Simulation summary

La2MgIr2Al in Ibam | DFT (r2SCAN) | interband contribution to ε$_{2}$ at 0.5 eV: 57 | interband contribution to ε$_{2}$ at 0.75 eV: 48 | interband contribution to ε$_{2}$ at 1 eV: 37 | interband contribution to ε$_{2}$ at 1.25 eV: 33 | interband contribution to ε$_{2}$ at 1.5 eV: 26 | interband contribution to ε$_{2}$ at 2 eV: 15